The Mo interstitial (Moᵢ) in 4H-silicon carbide (charge-state-specific ground-state geometry) was studied in DFT-HSE06 (remark: not checked against measurements), where its change in formation energy at a hydrostatic volume change of -1.5% (charge 0) equals 309 meV, its change in formation energy at a hydrostatic volume change of +1.5% (charge 0) equals -296 meV, its change in formation energy at -2% biaxial strain in the (001) plane (charge 0) equals 1074 meV, its change in formation energy at +2% biaxial strain in the (001) plane (charge 0) equals -998 meV, its change in formation energy at -1% strain under uniaxial stress along [100] in the most favourable orientation (charge 0) equals 205 meV and its change in formation energy at +1% strain under uniaxial stress along [100] in the most favourable orientation (charge 0) equals -205 meV.
A complex of the O self-interstitial and the O self-interstitial (Oᵢ–Oᵢ) in alpha-quartz silica (q = +1, C1 with pseudo-C2 symmetry) was studied in PBEsol at r2SCAN's lattice, where its bond length O-O (at the defect) equals 1.176 Å.